Task: estimate the RPBE//r2SCAN+rVV10 result for the etch step (*CH2)2(*O)SiF + HCl(g) → (*CH2)(*O)SiClF + *CH3 (HCl breaking the Si-C back bond; CH2 in place of two of the site's O neighbours) on α-cristobalite SiO2(101) with 4.9 single silanols per nm² (1.63 nm² cell) (remark: not checked against measurements).
Answer: binding energy of the reactant on the surface before reaction (negative if bound) -0.16 eV, reaction energy referenced to the separated reactants 0.52 eV and lowest reaction energy found among the sites, separated reactants to product 0.54 eV

Task: estimate the LDA result for boron-doped wurtzite Al₀.₆₇Sc₀.₃₃N (16.7% of cation sites) ((0001) film, -1% biaxial strain, one Al₂₄Sc₁₆B₈N₄₈ SQS, single-domain) (remark: the same calculation in r2SCAN+rVV10 missed its lab check).
Answer: piezoelectric charge constant d33,f of a clamped film, perpendicular to the film plane 11.91 pm/V

Q: What does r2SCAN+rVV10 give for yttrium-doped wurtzite Zn₀.₆₇Mg₀.₃₃O (4.17% of the cation sites) with 2.08% compensating cation vacancies (fully relaxed, single Zn₂₉Mg₁₆Y₂O₄₈ SQS)?
A: The mean q_B(Zn) is 1.28 e, the mean q_B(Mg) is 1.74 e, the mean q_B(Y) is 2.17 e and the mean q_B(O) is -1.44 e.

Task: estimate the r²SCAN result for heavily doped InAs (F-43m) with 3.7% substitution of In by Ge ([Ge] = 6.6×10²⁰ cm⁻³) (neutral dopants periodically arranged on sites of -43m symmetry, undoped lattice constants from r2SCAN+rVV10) (remark: not checked against measurements).
Answer: interatomic distance from Ge averaged over its first nearest neighbors (1NN) 2.530 Å, Ge off-centering distance 0.00 Å and mean nearest-neighbour distance at the substitution site in the pristine host 2.634 Å

Task: estimate the HSE06 result for B on Y's site in cubic Y2O3 in Ia-3 (on the 8a site with 6 O neighbours at a mean 2.28 Å) (remark: this charge state isn't settled).
Answer: d_min(B–O), q = 0 1.39 Å, Δr(B) from the lattice site, q = 0 1.24 Å, d_min(B–O), q = -1 1.38 Å and Δr(B) from the lattice site, q = -1 1.25 Å

Q: What does PBEsol give for migration of the Zr_La–V_La pair in A-type lanthanum oxide (path: the lowest for long-range travel within one plane, charge -2) (remark: a rival form or path lies close; not checked against measurements)?
A: The ΔP_min, lowest principal value of the transition-state elastic dipole tensor less the orientational average of the ground-state one (P > 0 for expansion) is 3.6 eV, the middle eigenvalue of ΔP = P_saddle − ⟨P_ground state⟩, with ⟨ ⟩ the average over orientations (positive for lattice expansion) is 6.4 eV and the max. principal value of the migration dipole tensor, transition state minus orientational average of the ground state (> 0 for expansion) is 8.2 eV.

Q: What does rev-vdW-DF2 give for the reaction Ti(N(CH3)2)3Cp(g) + 1/2 [Al(N(CH3)2)3]2(g) + 15/2 H2(g) → TiAl(s) + 3 HN(CH3)2(g) + 3 CH3NCH2(g) + 5 CH4(g) (remark: this method missed its lab check, putting depositions too far uphill)?
A: The ΔE_el for the reaction is 0.78 eV, the Δ_rG at 200 °C, p_i = 1 bar for every gas is -0.86 eV, the Δ_rG at 300 °C, p_i = 1 bar for every gas is -1.37 eV and the Δ_rG at 400 °C, p_i = 1 bar for every gas is -1.85 eV.

Q: What does r2SCAN+rVV10 give for a free-standing (011) slab of polar orthorhombic (Pca21) ZrO₂ with 8 cation layers (polar c axis, 1 × (3 O → 2 N) per 38 Å² cell on each surface) (remark: not checked against measurements; it may have no barrier to the lower form; only metastable)?
A: The effective coordination number CN_eff for cation plane 1, starting from the surface with positive polarization charge is 4.8, the effective coordination number CN_eff for cation plane 2, starting from the surface with positive polarization charge is 6.5, the effective coordination number CN_eff for cation plane 3, starting from the surface with positive polarization charge is 6.4, the effective coordination number CN_eff for cation plane 4, starting from the surface with positive polarization charge is 6.4, the effective coordination number CN_eff for cation plane 5, starting from the surface with positive polarization charge is 6.4 and the effective coordination number CN_eff for cation plane 6, starting from the surface with positive polarization charge is 6.4.

Task: estimate the r²SCAN result for a Ga atom (bonded to 6 O; 3.94 Å from the defect) at interstitial H (charge -1; as H on metal; nearest metals Ga at 1.7 Å, Ga at 1.8 Å, Ga at 2.6 Å, Ga at 3.2 Å and Ga at 3.4 Å) in amorphous Ga₂O₃ (remark: not checked against measurements; a learned potential made the glass; usually not the lowest form at this charge; without the cell's charged background, about 0.2 eV higher per unit of positive charge; with the core hole its sign may differ).
Answer: initial-state Ga 1s binding energy relative to the average for gallium in the defect-free film -0.52 eV and initial-state contribution to the Ga 1s binding energy shift, referenced to the same atom with no defect present -0.17 eV

Task: estimate the rev-vdW-DF2 result for a 4-atom Pt cluster on CH₃-terminated Si(111), with one CH₃ per top-layer Si atom (lowest-energy structure found, unreacted with the surface) (remark: the same calculation in r2SCAN+rVV10 missed its lab check; rests on an intact structure that is metastable against reacting with the surface; the program warned about an electronic state).
Answer: E_b = (E_slab + n E_atom − E_cluster/slab)/n 3.19 eV

Q: What does HISS give for vacant O site near the boundary between non-crystalline HfO₂ and non-crystalline Al₂O₃ (5.5 Å into the amorphous HfO2 from interface 1, total charge +2, reaction: H in the O vacancy + H on a nearby anion → the vacancy + H2) (remark: one path at one site in one model; the reactants have a lower arrangement; not checked against measurements)?
A: The energy barrier from the initial state to the transition state is 0.33 eV and the E_FS − E_IS is 0.01 eV.

Task: estimate the r2SCAN+rVV10 result for a 3-atom Bi cluster on monolayer h-BN (lowest form found, unreacted with the surface) (remark: this method missed its lab check).
Answer: binding energy per atom relative to isolated adatoms (positive = bound) 1.45 eV, adatom detachment energy (one atom, final state an isolated adatom) 2.13 eV and E_b = (E_slab + n E_atom − E_cluster/slab)/n 1.63 eV

Task: estimate the ωB97M(2)//PBE0-D3(BJ) result for the gas-phase reaction Nb(NtBu)(NMe2)3 → Nb(NtBu)H(NMe2)2 + MeN=CH2 (remark: not checked against measurements).
Answer: reaction enthalpy at 298 K 180.9 kJ/mol

Q: What does r2SCAN with HSE06 band edges give for Cu incorporated on the Al sublattice (Cu_Al) in monoclinic YAl₃N₄ in Cm (chemically ordered alloy, 2a site, 4 N neighbors, mean bond length 1.96 Å) (remark: this method missed its lab check)?
A: The lowest stable charge state q is -2 e.

Q: What does PBEsol on rescaled r2SCAN geometries (VASP) give for Sb substituting for Ge at the (111) coherent twin boundary in cubic germanium in Fd3̄m (charge state +1) (remark: not checked against measurements)?
A: The segregation energy at the site closest to the fault plane (negative = bound) is -0.053 eV.

Task: estimate the rev-vdW-DF2//r2SCAN+rVV10 result for the reaction MoCp2H2 → MoH(C5H5)2* + H* (MoCp2H2 = bis(cyclopentadienyl)dihydridomolybdenum) on clean (001) surface of C54-TiSi₂ (1.57 nm² supercell) (remark: not checked against measurements; a structure isn't fully relaxed; the slab has a lower form).
Answer: ΔE, separated reactants → adsorbed products -2.14 eV

Q: What does RPBE//rev-vdW-DF2 give for Mo(321) with adsorbed CH₂CH(C)O (remark: the same calculation in rev-vdW-DF2 missed its lab check)?
A: The ΔE_form with CH₄, H₂O and H₂ gases as the energy reference is 2.95 eV.

Task: estimate the LAK on r2SCAN geometries result for a Ga atom (bonded to 4 O; 3.16 Å from the defect) at an O vacancy holding one H (charge +1; as H on metal; the missing O was bonded to 2 In and 1 Ga; nearest metals Ga at 1.9 Å, In at 2.3 Å, In at 2.6 Å, Zn at 2.8 Å and In at 3.1 Å) in amorphous InGaZnO4 (cooled at 270 K/ps) (remark: such values missed their lab check; a learned potential made the glass).
Answer: ⁷¹Ga QCC (C_Q) 17.2 MHz

Q: What does r²SCAN give for substitutional Cl at the O site in a-InGaZnO with In:Ga:Zn = 10:1:1 (mean across sites, E_F at CBM, reservoirs ½Cl₂ and ½O₂) (remark: a learned potential made the glass; not checked against measurements; some sites trap no further electrons)?
A: The energy of formation for charge state +1 is 1.18 eV.

Q: What does ωB97M-V//ωB97X-D3(BJ) give for gaseous CrF5 (name: chromium pentafluoride) (remark: not checked against measurements)?
A: The IE_v is 13.25 eV, the vertical EA is 5.26 eV and the EA_adiab is 5.77 eV.

Q: What does r2SCAN+rVV10 give for charge-compensated Sr-doped tetragonal ZrO₂ (P42/nmc) with Sr on 3.12% of cation sites and vacancies on 1.56% of O sites (polar-phase (001) in-plane lattice, ε_∥ = -1%, this phase in its lowest-energy epitaxial orientation, single quasirandom Zr₃₁SrO₆₃ supercell)?
A: The volume per cation site is 33.56 Å^3 and the mean in-plane stress (tensile positive) is -3.1 GPa.

Task: estimate the HSE06 on r2SCAN geometries result for β-Ga₂O₃:Sb (C2/m, [Sb] = 9.5×10²⁰ cm⁻³, on 2.5% of Ga sites) (periodically repeated neutral dopants, site with 6 O neighbors and point symmetry m, r2SCAN lattice constants of the pristine host, no SOC) (remark: not checked against measurements).
Answer: calculated E_g (undoped host) 4.151 eV and calculated bandgap from the top of the filled bands to the bottom of the empty bands in the doped cell, on the sampled k-mesh 1.817 eV

Task: estimate the rev-vdW-DF2 result for the reaction CH3C(CH2)NCCHN* → CH2C(CH2)NCCHN* + H* on Ni-terminated δ-Ni2Si(100) (axes b < a < c).
Answer: stretched C-H bond length in the TS geometry (bond breaking) 1.61 Å, transition-state imaginary-mode wavenumber with immobile slab atoms, sign dropped 851 cm^-1, q_ads(TS), net Bader charge -1.26 e and zero-point energy correction to the forward activation energy -0.14 eV

Q: What does r²SCAN give for orthorhombic copper(II) selenide (relaxed using the r2SCAN functional, a the shortest axis and c the longest)?
A: The areal ballistic conductance for transport normal to the (111) plane is 0.377 ×10¹⁵ S/m².